First-principles data

A surface Ru atom (bonded to 6 Al and 4 Ru, and to 2 O and Ru of the adsorbate; 0.1 Å above the adsorbate-free surface's top heavy atom; one of 2 alike) beside intact adsorbed RuO4 on bare RuAl(110) (coverage 1.00 per nm²) was studied in r²SCAN ΔSCF on r²SCAN+rVV10 geometries (remark: its lab check passed, but had no case like this; partly dissociated, with a bond stretched by over 18%; at best metastable, as a reacted form is lower), where its Ru 3d5/2 CLS relative to the substrate component equals 0.80 eV, its ΔBE_initial(Ru 3d5/2) vs. substrate peak equals 0.99 eV and its final-state (screening) contribution to the Ru 3d5/2 binding energy shift from the substrate line equals -0.19 eV.